* Na3BiPu2S6 (C2/m): r²SCAN Bi-site V_zz -5.62 ×10²¹ V/m², quadrupole asymmetry parameter for bismuth 0.06, magnitude of C_Q(Bi) 57.3 MHz, max. NQR freq. (Bi) 9.55 MHz
* Sc2IrZn (P4/mmm): r²SCAN 400–700 nm absorption cross section per volume of a sphere in water in the small-particle limit 17 μm²/μm³, 700–1350 nm absorption cross section per volume of a sphere in water in the small-particle limit 7.1 μm²/μm³
* CaAg11Al (C2/m): r²SCAN 400–700 nm absorption cross section per volume of a sphere in water in the small-particle limit 28 μm²/μm³, 700–1350 nm absorption cross section per volume of a sphere in water in the small-particle limit 2.1 μm²/μm³
* VCo4Ge2 (R-3m): r²SCAN V-site V_zz -0.61 ×10²¹ V/m², quadrupole asymmetry parameter for vanadium 0.30, magnitude of C_Q(V) 0.761 MHz, max. NQR freq. (V) 0.162 MHz, Ge-site V_zz 0.82 ×10²¹ V/m², quadrupole asymmetry parameter for germanium 0.01